Simulation summary

compound, system, functional, remark, intrinsic coercive field from the path's steepest slope (forward) [MV/cm], intrinsic coercive field from the path's steepest slope (backward) [MV/cm]
cation-deficient wurtzite AlN with 2.08% of cation sites vacant to compensate Hf on 6.25% of cation sites, "uniform switching path through layered-hexagonal, (0001) film, ε_biax = 0%, one quasirandom Al44Hf3N48 cell", r²SCAN+rVV10, this method missed its lab check; real films switch at far lower fields, 29.7, 29.7
Er-substituted polar orthorhombic Hf0.5Zr0.5O2 with Er on 6.25% of cation sites and 1.56% of the O sites vacant to compensate it, "+2% biaxially strained (111) film, disorder represented by a single Hf15Zr15Er2O63 SQS, concerted polarization flip along the tetragonal pathway", LDA, the same calculation in r2SCAN+rVV10 missed its lab check; real films switch at far lower fields, 6.9, 7.2
wurtzite ZnO with 8.33% Be on the cation sublattice, "uniform switching path through layered-hexagonal, (0001) film, ε_biax = 0%, one quasirandom Zn44Be4O48 cell", r²SCAN+rVV10, this method missed its lab check; real films switch at far lower fields, 30.5, 30.6
polar orthorhombic (Pca21) HfO2 with Sn on 6.25% of the cation sites, "Hf30Sn2O64 SQS (one configuration), (111) film strained biaxially by 0%, collective polarization reversal with role reversal of polar and spacer layers", r2SCAN, the same calculation in r2SCAN+rVV10 missed its lab check; real films switch at far lower fields, 10.8, 10.8
polar orthorhombic (Pca21) Hf0.5Zr0.5O2 with Sr on 6.25% of the cation sites and Ta on 12.5% of the cation sites, "stress-free, one quasi-random Hf13Zr13Ta4Sr2O64 cell, uniform polarization reversal with oxygen crossing the cation planes, through Pbcm", LDA, the same calculation in r2SCAN+rVV10 missed its lab check; real films switch at far lower fields, 14.6, 16.8
In-substituted polar orthorhombic ZrO2 with In on 6.25% of cation sites and 1.56% of the O sites vacant to compensate it, "Zr30In2O63 SQS (one configuration), (111) film strained biaxially by 0%, collective polarization reversal with role reversal of polar and spacer layers", PBEsol, the same calculation in r2SCAN+rVV10 missed its lab check; real films switch at far lower fields, 8.2, 7.5
Li-substituted polar orthorhombic HfO2 with Li on 6.25% of cation sites and 4.69% of the O sites vacant to compensate it, "zero stress, single Hf30Li2O61 SQS, homogeneous polarization switching via the tetragonal phase", LDA, the same calculation in r2SCAN+rVV10 missed its lab check; the tetragonal structure is distorted; real films switch at far lower fields, 9.2, 12.8
Pca2₁ ZrO2 with Ge on 6.25% and Sn on 6.25% of the cation sites, "stress-free boundary conditions, one quasirandom Zr28Ge2Sn2O64 simulation cell, whole-cell polarization switching that swaps polar and spacer layers", LDA, the same calculation in r2SCAN+rVV10 missed its lab check; real films switch at far lower fields, 4.5, 6.0
Mg-Zr co-doped wurtzite AlN with 8.33% Mg and 8.33% Zr on the cation sites, "uniform switching path through layered-hexagonal, (0001) film, ε_biax = +3%, one quasirandom Al40Mg4Zr4N48 cell", r²SCAN+rVV10, this method missed its lab check; real films switch at far lower fields, 15.9, 15.9
polar orthorhombic (Pca21) ZrO2 with Nb on 6.25% of the cation sites and N on 3.12% of the anion sites, "stress-free, one quasi-random Zr30Nb2O62N2 cell, uniform polarization reversal with the polar and spacer layers swapping roles", r2SCAN, the same calculation in r2SCAN+rVV10 missed its lab check; another path to the same state is lower; real films switch at far lower fields, 10.9, 10.8
Sc-substituted polar orthorhombic HfO2 with Sc on 12.5% of cation sites and 3.12% of the O sites vacant to compensate it, "Hf28Sc4O62 SQS (one configuration), (111) film strained biaxially by 0%, collective polarization reversal with role reversal of polar and spacer layers", r²SCAN+rVV10, this method missed its lab check; real films switch at far lower fields, 11.9, 12.6
ZrO2 in the polar orthorhombic Pca2_1 structure with Sr replacing 3.12% of the cations and O vacancies on 1.56% (compensating) and 3.12% (uncompensated) of the O sites, "stress-free boundary conditions, one quasirandom Zr31SrO61 simulation cell, whole-cell polarization switching that swaps polar and spacer layers", LDA, the same calculation in r2SCAN+rVV10 missed its lab check; real films switch at far lower fields, 7.5, 5.5
Pca2₁ Hf0.5Zr0.5O2 with Ga on 3.12% and P on 3.12% of the cation sites, "stress-free boundary conditions, one quasirandom Hf15Zr15GaPO64 simulation cell, whole-cell polarization switching that swaps polar and spacer layers", PBEsol, the same calculation in r2SCAN+rVV10 missed its lab check; another path to the same state is lower; real films switch at far lower fields, 20.5, 20.0
Be-substituted polar orthorhombic Hf0.5Zr0.5O2 with Be on 3.12% of cation sites and 1.56% of the O sites vacant to compensate it, "(111) layer under equibiaxial strain of 0%, one Zr16Hf15BeO63 special quasi-random cell, domain-wall-free switching through Pbcm with oxygen displaced across the cation layers", r2SCAN, the same calculation in r2SCAN+rVV10 missed its lab check; real films switch at far lower fields, 15.4, 15.4
wurtzite ZnS with Cd on 25% of the cation sites, "stress-free, one quasi-random Zn36Cd12S48 cell, uniform polarization reversal through the layered hexagonal structure", r2SCAN, the same calculation in r2SCAN+rVV10 missed its lab check; real films switch at far lower fields, 30.2, 29.3
"cation–anion codoped Pca2₁ ZrO2 (Ta on 6.25% of cation sites, N on 3.12% of anion sites)", "stress-free boundary conditions, one quasirandom Zr30Ta2O62N2 simulation cell, whole-cell polarization switching that swaps polar and spacer layers", r2SCAN, the same calculation in r2SCAN+rVV10 missed its lab check; another path to the same state is lower; real films switch at far lower fields, 10.6, 9.4
Pca2₁ ZrO2 with Zn on 6.25% and W on 6.25% of the cation sites, "zero stress, single Zr28Zn2W2O64 SQS, homogeneous polarization switching via the tetragonal phase", PBEsol, the same calculation in r2SCAN+rVV10 missed its lab check; real films switch at far lower fields, 5.0, 8.4
HfO2 in the polar orthorhombic Pca2_1 structure with Sr replacing 3.12% of the cations and O vacancies on 1.56% (compensating) and 1.56% (uncompensated) of the O sites, "zero stress, single Hf31SrO62 SQS, homogeneous polarization switching via the tetragonal phase", PBEsol, the same calculation in r2SCAN+rVV10 missed its lab check; the tetragonal structure is distorted; real films switch at far lower fields, 16.2, 12.5
polar orthorhombic (Pca21) ZrO2 with Nd on 6.25% of the cation sites and compensating vacancies on 1.56% of the O sites, "(111) film at -2% biaxial strain, one quasi-random Zr30Nd2O63 cell, uniform polarization reversal with the polar and spacer layers swapping roles", r2SCAN, the same calculation in r2SCAN+rVV10 missed its lab check; real films switch at far lower fields, 5.9, 2.8
Ca-Hf co-doped wurtzite AlN with 8.33% Ca and 8.33% Hf on the cation sites, "uniform switching path through layered-hexagonal, (0001) film, ε_biax = +1%, one quasirandom Al40Ca4Hf4N48 cell", LDA, the same calculation in r2SCAN+rVV10 missed its lab check; real films switch at far lower fields, 24.8, 23.6
Be-Zr co-doped wurtzite GaN with 4.17% Be and 4.17% Zr on the cation sites, "no applied stress, one quasirandom Ga44Be2Zr2N48 supercell, single-domain homogeneous reversal by way of the h-BN-type structure", LDA, the same calculation in r2SCAN+rVV10 missed its lab check; real films switch at far lower fields, 34.9, 34.4
Pca2₁ ZrO2 with Si on 3.12% and Ti on 3.12% of the cation sites, "zero stress, single Zr30SiTiO64 SQS, homogeneous polarization switching via the tetragonal phase", LDA, the same calculation in r2SCAN+rVV10 missed its lab check; the polar phase is strongly distorted; real films switch at far lower fields, 11.4, 8.0
"wurtzite AlN:C,O (4.17% C and 4.17% O on an anion-site basis)", "unstressed, Al48C2N44O2 simulation cell, collective (uniform) polarization switching through a layered hexagonal intermediate structure", PBEsol, the same calculation in r2SCAN+rVV10 missed its lab check; real films switch at far lower fields, 23.9, 23.9
wurtzite BeO with 8.33% Zn on the cation sublattice, "no applied stress, one quasirandom Be44Zn4O48 supercell, single-domain homogeneous reversal by way of the h-BN-type structure", r²SCAN+rVV10, this method missed its lab check; real films switch at far lower fields, 48.1, 48.1